Calculated properties

* In3AsSb2 (#119): GGA-PBEsol volume 32.5 Å³/atom
* Cd4ZnHgTe6 (Pm): PET-OMat-S (machine-learned potential) volume 35.2 Å³/atom
* ZnSiCS (#156): MACE-MPA-0 (machine-learned potential) volume 14.5 Å³/atom
* ordered Si0.5Sn0.5 (#119), at 1.5 GPa: r2SCAN meta-GGA volume 21.1 Å³/atom